First-principles data

Task: estimate the HSE06 result for Al2Se2Te in I41md (at 4 GPa).
Answer: mean atomic volume 25 Å3/atom

Q: What does r2SCAN+SOC give for tetragonal TaW2Mo5 in I4/mmm, no. 139?
A: The mean atomic volume is 16 Å3/atom.

Task: estimate the OFR2 result for trigonal ScGa4AlSb6 in P3m1, no. 156.
Answer: electron band mass 0.44 m_e

Task: estimate the PBEsol+DMFT result for Ti2SiGe in Cmmm.
Answer: highest long-lived on-site d-electron moment in the paramagnetic (PM) phase 0.108 μ_B, largest instantaneous d-shell moment m_inst 1.612 μ_B and m*/m_band 1.147